Simulation summary

Compound, Case, Method, Shortest Ru-Ru distance within the cluster [Å], Shortest distance to a surface O atom [Å], Net Bader charge on the cluster [e], Net Hirshfeld spin moment on the cluster [μB], Adhesion energy against the free cluster frozen in this shape (positive if bound) [eV]
"Ru_4 on hydroxylated monoclinic HfO2(-111), terminal OH density 2.3 nm⁻², bridging OH density 2.3 nm⁻²", lowest in energy among the flat-lying isomers, r2SCAN+rVV10, 2.26, 2.11, 0.29, 5.9, 4.87